Calculated properties

hexagonal SrCuP [No. 187] / PET-OMAD-S (machine-learned potential) / bulk modulus K 68 GPa
monoclinic Rb2Zn2OSeS [No. 8] / DFT-PBEsol / bulk modulus K 32 GPa
trigonal ordered Sn0.25Ge0.75Pb2 [No. 156] / PET-MAD-S 1.6 (machine-learned potential) / bulk modulus K 39 GPa
Mg5ZnTeS2Se3 [P1] / DFT-PBEsol / bulk modulus K 50 GPa
hexagonal ordered RbZnP0.5As0.5 [No. 187] / PET-OMat-S (machine-learned potential) / bulk modulus K 33 GPa
tetragonal CaZnAl6 [No. 123] / MACE-MPA-0 (machine-learned potential) / bulk modulus K 58 GPa
Nb4InGeN2 [P-6m2] / DFT-PBEsol / bulk modulus K 190 GPa
tetragonal NbPt2 [No. 139] / DFT-PBEsol / bulk modulus K 263 GPa
In8N5P3 [P3m1] / PET-OMat-S (machine-learned potential) / bulk modulus K 84 GPa
rhombohedral Ag3TaSSe3 [No. 160] / rev-vdW-DF2 / bulk modulus K 22 GPa
orthorhombic Ti5Pt3 [No. 65] / PET-MAD-S 1.6 (machine-learned potential) / bulk modulus K 160 GPa
cubic SrYAl4 [No. 216] / HSE12s+SOC / bulk modulus K 65 GPa
trigonal Rb2NaRhH6 [No. 164] / DFT-HSE06 / bulk modulus K 13 GPa
monoclinic ordered Cs0.75Rb0.25Br2 [No. 8] / DFT-PBEsol / bulk modulus K 10 GPa
monoclinic Zr2TiSe4Te2 [No. 12] / rVV10 / bulk modulus K 31 GPa
hexagonal Ta2Nb3CN4 [No. 187] / DFT-PBEsol / bulk modulus K 335 GPa